Calculated properties

* an O vacancy near the interface of SiO2 on Si(001), 5.9 Å into the amorphous SiO2 from interface 1, total charge +1, reaction: Si-H-Si → Si-Si + H on a nearby anion: r2SCAN + transition-state theory with a kT/h prefactor (remark: one path at one site in one model; not checked against measurements) log10(k_f/s⁻¹) with zero-point energy correction at 125 °C -14.1, log10(k_f/s⁻¹) with zero-point energy correction at 400 °C -2.8, log10 k_r (s⁻¹, ZPE-corrected, T = 125 °C) -6.5, log10 k_r (s⁻¹, ZPE-corrected, T = 400 °C) 1.7
* a Ge dangling bond (backed by three Ge) near the interface of GeO2 on Ge(111), 1.0 Å into the Ge from interface 1, total charge 0, reaction: Ge• + H2 → Ge-H + H: HSE06 + transition-state theory with a kT/h prefactor (remark: one path at one site in one model; the released atom ends up bonded, not free; may include a change elsewhere in the stack; the reactants have a lower arrangement; not checked against measurements) log10(k_f/s⁻¹) with zero-point energy correction at 125 °C 1.2, log10(k_f/s⁻¹) with zero-point energy correction at 400 °C 6.2
* O vacancy near the interface of SiO2 on the ±c polar faces of 4H-SiC, 5.2 Å into the amorphous SiO2 from interface 1, the Si face, (0001), of 4H-SiC against SiO2, total charge +1, reaction: Si-H-Si → Si-Si + H on a nearby anion: HISS + transition-state theory with a kT/h prefactor (remark: one path at one site in one model; not checked against measurements) log10(k_f/s⁻¹) with zero-point energy correction at 125 °C -20.3, log10(k_f/s⁻¹) with zero-point energy correction at 400 °C -6.5
* a Ge dangling bond (backed by two Si and one Ge) near the interface of SiO2 on relaxed Si0.5Ge0.5(001), 0.5 Å into the Si0.5Ge0.5 from interface 2, total charge 0, reaction: Ge-H → H in one of that atom's back bonds: HSE06 + transition-state theory with a kT/h prefactor (remark: one path at one site in one model; this method missed its lab check) log10(k_f/s⁻¹) with zero-point energy correction at 125 °C -5.3, log10(k_f/s⁻¹) with zero-point energy correction at 400 °C 2.4
* •Ga≡N3 defect near the interface of SiO2 on polar-face GaN, 0.7 Å into the GaN from interface 1, the Ga face, (0001), of GaN against SiO2, total charge 0, reaction: among the atoms of Ga-H + NH3, a step that breaks Ga-H and N-H and forms Ga-N and H-H: HISS + transition-state theory with a kT/h prefactor (remark: one path at one site in one model; a more direct path may be much lower; not checked against measurements) log10(k_f/s⁻¹) with zero-point energy correction at 125 °C -7.2, log10(k_f/s⁻¹) with zero-point energy correction at 400 °C 1.3, log10 k_r (s⁻¹, ZPE-corrected, T = 125 °C) 8.6, log10 k_r (s⁻¹, ZPE-corrected, T = 400 °C) 10.6
* an As dangling bond (backed by two Ga) near the interface of Al2O3 on As-terminated GaAs(001), 0.7 Å into the GaAs from interface 1, the upper As-terminated (001) face of GaAs against Al2O3, total charge 0, reaction: As-H → bare As + H on a nearby anion: HSE06 + transition-state theory with a kT/h prefactor (remark: one path at one site in one model; not checked against measurements) log10(k_f/s⁻¹) with zero-point energy correction at 125 °C -4.8, log10(k_f/s⁻¹) with zero-point energy correction at 400 °C 2.7
* Si dangling bond with two Si and one O back bonds near the interface of Si(001) with an Al2O3/SiO2 stack, 0.5 Å into the Si from interface 1, the upper (001) face of Si against SiO2, total charge 0, reaction: Si• + H2 → Si-H + H: r2SCAN+rVV10 + transition-state theory with a kT/h prefactor (remark: one path at one site in one model; the released atom ends up bonded, not free; the same calculation in HSE06 missed its lab check) log10(k_f/s⁻¹) with zero-point energy correction at 125 °C 4.3, log10(k_f/s⁻¹) with zero-point energy correction at 400 °C 8.1, log10 k_r (s⁻¹, ZPE-corrected, T = 125 °C) 5.4, log10 k_r (s⁻¹, ZPE-corrected, T = 400 °C) 8.7
* threefold-coordinated N with a dangling bond (bonded to two Si and one Ga) near Si3N4/Al0.25Ga0.75N interfaces on polar Al0.25Ga0.75N faces, 1.4 Å into the amorphous Si3N4 from interface 1, the metal face, (0001), of Al0.25Ga0.75N against Si3N4, total charge 0, reaction: N-H + H′2 → N-H′ + HH′: HSE06 + transition-state theory with a kT/h prefactor (remark: one path at one site in one model; not checked against measurements) log10(k_f/s⁻¹) with zero-point energy correction at 125 °C -7.9, log10(k_f/s⁻¹) with zero-point energy correction at 400 °C 0.8, log10 k_r (s⁻¹, ZPE-corrected, T = 125 °C) -7.9, log10 k_r (s⁻¹, ZPE-corrected, T = 400 °C) 0.8